Crystal & Case & Method & Remark & IE shift vs. bare film (from bulk E$_{v}$, avg. of both faces) [eV] \\
\hline
slab model of the tetragonal Hf$_{0.5}$Zr$_{0.5}$O$_{2}$ (100) surface (P42/nmc, free-standing, 8 cation layers) & indexed with a = 3.6 Å, b = 3.6 Å, c = 5.2 Å, alternating Hf/Zr layers, coverage of 1 NH$_{3}$ per 37 Å² surface cell on each side & r2SCAN+rVV10 & not checked against measurements; the bare film is only metastable; it may have no barrier to the lower form; sensitive to the arrangement of H; only metastable & -0.89 \\
freestanding ZrO$_{2}$ membrane with (210) faces and 8 cation layers, derived from the antipolar orthorhombic Pbca polymorph & Miller indices referred to a 10.1 × 5.3 × 5.1 Å cell, 3 H$_{2}$O adsorbed per 74 Å² surface cell on each side & one-shot HSE06 on r2SCAN+rVV10 orbitals and geometries & not checked against measurements; sensitive to the arrangement of H & 0.35 \\